Computed values

[DFT (r2SCAN)] polar orthorhombic (Pca21) ZrO2 with Al on 6.25% of the cation sites, Y on 6.25% of the cation sites and compensating vacancies on 3.12% of the O sites, stress-free, one quasi-random Zr28Al2Y2O62 cell, single domain, axis 1 the long one and 3 along the polarization as counted from fluorite (remark: not checked against measurements; a more distorted form of the stress-free polar phase is lower): elastic constant C44 = 72 GPa, elastic constant C55 = 48 GPa, elastic constant C66 = 93 GPa
[r²SCAN+rVV10] polar orthorhombic (space group No. 29) Hf0.5Zr0.5O2 with Sc on 6.25% of cation sites, compensating V_O on 1.56% and uncompensated V_O on 1.56% of O sites, σ = 0, Hf15Zr15Sc2O62 SQS (one configuration), monodomain, direction 1 = longest axis, direction 3 = +P defined from the fluorite structure (remark: not checked against measurements): elastic constant C44 = 86 GPa, elastic constant C55 = 85 GPa, elastic constant C66 = 120 GPa
[r²SCAN+rVV10] Hf0.5Zr0.5O2 (Pca2₁) doped with Si at 6.25% of the cation sublattice, (111) layer strained biaxially by 0%, random alloy modelled by a single Hf15Zr15Si2O64 SQS, no domain walls, long axis as 1 and polarization direction as 3, fluorite taken as the nonpolar reference (remark: not checked against measurements): elastic constant C44 = 81 GPa, elastic constant C55 = 31 GPa, elastic constant C66 = 96 GPa
[DFT (LDA)] ZrO2 (polar orthorhombic, No. 29) doped with Sc and V on 9.38% and 9.38% of the cation sites respectively, σ = 0, Zr26Sc3V3O64 SQS (one configuration), monodomain, direction 1 = longest axis, direction 3 = +P defined from the fluorite structure (remark: not checked against measurements): elastic constant C44 = 67 GPa, elastic constant C55 = 44 GPa, elastic constant C66 = 81 GPa
[DFT (LDA)] polar orthorhombic (Pca21) Hf0.5Zr0.5O2 with Y on 6.25% of the cation sites and compensating vacancies on 1.56% of the O sites, (111) film at +3% biaxial strain, one quasi-random Hf15Zr15Y2O63 cell, single domain, axis 1 the long one and 3 along the polarization as counted from fluorite (remark: not checked against measurements): elastic constant C44 = 72 GPa, elastic constant C55 = 44 GPa, elastic constant C66 = 81 GPa
[r²SCAN+rVV10] Hf0.5Zr0.5O2 (polar orthorhombic, No. 29) doped with Al and W on 12.5% and 6.25% of the cation sites respectively, σ = 0, Hf13Zr13Al4W2O64 SQS (one configuration), monodomain, direction 1 = longest axis, direction 3 = +P defined from the fluorite structure (remark: not checked against measurements): elastic constant C44 = 70 GPa, elastic constant C55 = 42 GPa, elastic constant C66 = 91 GPa
[DFT (LDA)] Pca2₁ ZrO2 with an uncompensated oxygen-vacancy concentration of 3.12% of the O sublattice, Zr32O62 supercell, +2% biaxial strain in the (111) film plane, monodomain, long axis in direction 1 and fluorite-referenced polarization in direction 3 (remark: not checked against measurements): elastic constant C44 = 80 GPa, elastic constant C55 = 78 GPa, elastic constant C66 = 115 GPa
[DFT (r2SCAN)] polar orthorhombic (Pca21) Hf0.75Zr0.25O2 with La on 12.5% of the cation sites and compensating vacancies on 3.12% of the O sites, σ = 0, Hf21Zr7La4O62 SQS (one configuration), monodomain, direction 1 = longest axis, direction 3 = +P defined from the fluorite structure (remark: not checked against measurements): elastic constant C44 = 55 GPa, elastic constant C55 = 52 GPa, elastic constant C66 = 80 GPa
[hybrid DFT (HSE06)] HfO2 (Pca2₁) doped with Ti at 6.25% of the cation sublattice, σ = 0, Hf30Ti2O64 SQS (one configuration), monodomain, direction 1 = longest axis, direction 3 = +P defined from the fluorite structure (remark: not checked against measurements): elastic constant C44 = 93 GPa, elastic constant C55 = 76 GPa, elastic constant C66 = 127 GPa
[hybrid DFT (HSE06)] orthorhombic Pca2_1 HfO2 with Gd and Si on 6.25% and 3.12% of the cation sites and compensating V_O on 1.56% of the O sites, σ = 0, Hf29Gd2SiO63 SQS (one configuration), monodomain, direction 1 = longest axis, direction 3 = +P defined from the fluorite structure (remark: not checked against measurements): elastic constant C44 = 81 GPa, elastic constant C55 = 70 GPa, elastic constant C66 = 110 GPa
[DFT (LDA)] orthorhombic Pca2_1 HfO2 with Gd and Si on 12.5% and 6.25% of the cation sites and compensating V_O on 3.12% of the O sites, σ = 0, Hf26Gd4Si2O62 SQS (one configuration), monodomain, direction 1 = longest axis, direction 3 = +P defined from the fluorite structure (remark: not checked against measurements; the polar phase is strongly distorted): elastic constant C44 = 70 GPa, elastic constant C55 = 56 GPa, elastic constant C66 = 94 GPa
[r²SCAN+rVV10] polar orthorhombic (Pca21) HfO2 with Yb on 12.5% of the cation sites and compensating vacancies on 3.12% of the O sites, σ = 0, Hf28Yb4O62 SQS (one configuration), monodomain, direction 1 = longest axis, direction 3 = +P defined from the fluorite structure (remark: not checked against measurements): elastic constant C44 = 80 GPa, elastic constant C55 = 62 GPa, elastic constant C66 = 108 GPa
[DFT (r2SCAN)] polar orthorhombic (Pca21) HfO2 with Sr on 3.12% of the cation sites and compensating vacancies on 1.56% of the O sites, (111) layer strained biaxially by -1%, random alloy modelled by a single Hf31SrO63 SQS, no domain walls, long axis as 1 and polarization direction as 3, fluorite taken as the nonpolar reference (remark: not checked against measurements): elastic constant C44 = 95 GPa, elastic constant C55 = 90 GPa, elastic constant C66 = 128 GPa
[DFT (r2SCAN)] ZrO2 in the polar orthorhombic Pca2₁ phase with Y on 12.5% of the cation sublattice, layered by filling adjacent cation planes ⊥ b in turn, and charge-compensating vacancies on 3.12% of O sites, 0 GPa, relaxed Zr28Y4O62 supercell, single domain, 1-axis on the long axis, 3-axis on the polarization vector as defined from cubic fluorite (remark: not checked against measurements; the polar phase is strongly distorted): elastic constant C44 = 68 GPa, elastic constant C55 = 56 GPa, elastic constant C66 = 85 GPa
[DFT-PBEsol] polar orthorhombic (Pca21) ZrO2 with Ce on 12.5% of the cation sites, (001) film at 0% biaxial strain, one quasi-random Zr28Ce4O64 cell, single domain, axis 1 the long one and 3 along the polarization as counted from fluorite (remark: not checked against measurements): elastic constant C44 = 75 GPa, elastic constant C55 = 73 GPa, elastic constant C66 = 105 GPa
[DFT (r2SCAN)] polar orthorhombic (Pca21) ZrO2 with Ca on 3.12% of the cation sites and compensating vacancies on 1.56% of the O sites, (111) layer strained biaxially by +3%, random alloy modelled by a single Zr31CaO63 SQS, no domain walls, long axis as 1 and polarization direction as 3, fluorite taken as the nonpolar reference (remark: not checked against measurements; the polar phase is strongly distorted): elastic constant C44 = 59 GPa, elastic constant C55 = 14 GPa, elastic constant C66 = 60 GPa
[DFT (LDA)] polar orthorhombic (Pca21) HfO2 with Lu on 6.25% of the cation sites and compensating vacancies on 1.56% of the O sites, σ = 0, Hf30Lu2O63 SQS (one configuration), monodomain, direction 1 = longest axis, direction 3 = +P defined from the fluorite structure (remark: not checked against measurements): elastic constant C44 = 90 GPa, elastic constant C55 = 91 GPa, elastic constant C66 = 129 GPa
[r²SCAN+rVV10] polar orthorhombic (Pca21) HfO2 with Y on 3.12% of the cation sites, Sc on 3.12% of the cation sites and compensating vacancies on 1.56% of the O sites, stress-free, one quasi-random Hf30YScO63 cell, single domain, axis 1 the long one and 3 along the polarization as counted from fluorite (remark: not checked against measurements): elastic constant C44 = 92 GPa, elastic constant C55 = 90 GPa, elastic constant C66 = 128 GPa
[DFT-PBEsol] polar orthorhombic (Pca21) ZrO2 with Ba on 6.25% of the cation sites and W on 6.25% of the cation sites, stress-free, one quasi-random Zr28Ba2W2O64 cell, single domain, axis 1 the long one and 3 along the polarization as counted from fluorite (remark: not checked against measurements): elastic constant C44 = 64 GPa, elastic constant C55 = 54 GPa, elastic constant C66 = 84 GPa
[DFT-PBEsol] polar orthorhombic (Pca21) ZrO2 with In on 6.25% of the cation sites and compensating vacancies on 1.56% of the O sites, (111) layer strained biaxially by 0%, random alloy modelled by a single Zr30In2O63 SQS, no domain walls, long axis as 1 and polarization direction as 3, fluorite taken as the nonpolar reference (remark: not checked against measurements): elastic constant C44 = 76 GPa, elastic constant C55 = 75 GPa, elastic constant C66 = 106 GPa
[DFT-PBEsol] polar orthorhombic (Pca21) HfO2, (001) film at -3% biaxial strain, single domain, axis 1 the long one and 3 along the polarization as counted from fluorite (remark: not checked against measurements): elastic constant C44 = 96 GPa, elastic constant C55 = 110 GPa, elastic constant C66 = 161 GPa
[DFT-PBEsol] polar orthorhombic (Pca21) HfO2 with La on 3.12% of the cation sites and Ta on 3.12% of the cation sites, stress-free, one quasi-random Hf30LaTaO64 cell, single domain, axis 1 the long one and 3 along the polarization as counted from fluorite (remark: not checked against measurements): elastic constant C44 = 89 GPa, elastic constant C55 = 88 GPa, elastic constant C66 = 128 GPa
[r²SCAN+rVV10] HfO2 (polar orthorhombic, No. 29) doped with Ga and Nb on 12.5% and 12.5% of the cation sites respectively, σ = 0, Hf24Ga4Nb4O64 SQS (one configuration), monodomain, direction 1 = longest axis, direction 3 = +P defined from the fluorite structure (remark: not checked against measurements): elastic constant C44 = 80 GPa, elastic constant C55 = 66 GPa, elastic constant C66 = 105 GPa
[DFT (LDA)] Hf0.5Zr0.5O2 (Pca2₁) doped with Ge at 6.25% of the cation sublattice, (001) layer strained biaxially by 0%, random alloy modelled by a single Hf15Zr15Ge2O64 SQS, no domain walls, long axis as 1 and polarization direction as 3, fluorite taken as the nonpolar reference (remark: not checked against measurements): elastic constant C44 = 85 GPa, elastic constant C55 = 80 GPa, elastic constant C66 = 120 GPa